| Compound | System | Theory | Remark | Initial-state chemical shift of the In 1s binding energy from its mean in the defect-free film [eV] | Initial-state In 1s core-level shift (CLS) from the same atom's binding energy in the pristine structure [eV] |
|---|---|---|---|---|---|
| amorphous In-Zn oxide (In:Zn = 2:1) | In atom (bonded to 5 O and 1 H; to 6 O without the defect; 2.13 Å from the defect) at an O vacancy holding one H (charge +1; as H on metal; the missing O was bonded to 3 In and 1 Zn; nearest metals Zn at 1.8 Å, In at 2.1 Å, In at 2.3 Å, In at 2.6 Å and In at 3.4 Å) | DFT-r2SCAN | not checked against measurements; a learned potential made the glass; without the cell's charged background, about 0.2 eV higher per unit of positive charge; with the core hole its sign may differ | -0.15 | 0.30 |
| amorphous InGaZnO4 of low density (4.75 g/cm³) | In atom (with a share of the trapped electrons; neighbours O at 2.07, 2.15, 2.19 and 2.30 Å; nearest metal In at 2.96 Å; 1.95 Å from the defect) at an O vacancy (charge 0; the missing O was bonded to 3 In; nearest metals In at 1.9 Å, In at 2.0 Å, In at 3.0 Å, Zn at 3.3 Å and In at 3.6 Å) | DFT-r2SCAN | not checked against measurements; a learned potential made the glass; with the core hole its sign may differ | -0.04 | 0.22 |
| amorphous multicomponent oxide with In, Ga and Zn cations in a mole ratio of 4:1:1 | In atom (bonded to 5 O; 3.68 Å from the defect) at an O vacancy (charge 0; the missing O was bonded to 3 In and 1 Zn; nearest metals Zn at 1.9 Å, In at 2.0 Å, In at 2.1 Å, In at 2.3 Å and In at 3.7 Å) | DFT-r2SCAN | not checked against measurements; a learned potential made the glass; it may ionize in a larger cell; with the core hole its sign may differ | -0.28 | 0.12 |
| amorphous In-Ga-Zn oxide (In:Ga:Zn = 2:2:1) | In atom (bonded to 5 O; to 6 O without the defect; 3.70 Å from the defect) at interstitial H (charge +1; as a hydroxyl; nearest metals Ga at 2.4 Å, In at 2.5 Å, Ga at 2.7 Å, Ga at 2.8 Å and In at 3.2 Å) | DFT-r2SCAN | not checked against measurements; a learned potential made the glass; without the cell's charged background, about 0.2 eV higher per unit of positive charge; with the core hole its sign may differ | 0.34 | 0.09 |
| amorphous oxide of In and Ga in the atomic ratio 2:1 | In atom (bonded to 6 O; 3.38 Å from the defect) at an O vacancy (charge +2; the missing O was bonded to 2 In and 1 Ga; nearest metals Ga at 1.8 Å, In at 2.5 Å, In at 2.6 Å, In at 2.9 Å and In at 3.4 Å) | DFT-r2SCAN | not checked against measurements; a learned potential made the glass; includes a lasting rearrangement of the glass; without the cell's charged background, about 0.2 eV higher per unit of positive charge; with the core hole its sign may differ | 0.10 | 0.15 |
| amorphous In-Ga-Zn oxide (In:Ga:Zn = 4:2:3) | In atom (bonded to 5 O; to 6 O without the defect; 3.82 Å from the defect) at an O vacancy (charge +2; the missing O was bonded to 2 In, 1 Ga and 1 Zn; nearest metals Zn at 2.0 Å, In at 2.3 Å, In at 2.4 Å, Ga at 2.5 Å and Ga at 2.7 Å) | DFT-r2SCAN | not checked against measurements; a learned potential made the glass; without the cell's charged background, about 0.2 eV higher per unit of positive charge; with the core hole its sign may differ | -0.04 | 0.42 |
| amorphous multicomponent oxide with In, Ga and Zn cations in a mole ratio of 2:1:1 | In atom (neighbours O at 2.16, 2.16, 2.22 and 2.34 Å; H at 1.74 Å; nearest metal In at 3.15 Å; 1.74 Å from the defect) at an O vacancy holding one H (charge +1; as H on metal; the missing O was bonded to 1 In and 2 Ga; nearest metals In at 1.9 Å, Ga at 2.4 Å, Ga at 2.7 Å, Zn at 3.2 Å and Zn at 3.3 Å) | DFT-r2SCAN | not checked against measurements; a learned potential made the glass; without the cell's charged background, about 0.2 eV higher per unit of positive charge; with the core hole its sign may differ | 0.25 | -0.04 |
| amorphous multicomponent oxide with In, Ga and Zn cations in a mole ratio of 1:3:6 | In atom (bonded to 5 O; to 6 O without the defect; 2.74 Å from the defect) at an O vacancy (charge 0; the missing O was bonded to 1 In, 2 Ga and 1 Zn; nearest metals Ga at 1.7 Å, Ga at 1.7 Å, Zn at 1.8 Å, In at 2.7 Å and Ga at 3.2 Å) | DFT-r2SCAN | not checked against measurements; a learned potential made the glass; with the core hole its sign may differ | 0.18 | -0.04 |